BaCaGaF₇ in No. 13 | r2SCAN | shear modulus 28 GPa | Young's modulus 75 GPa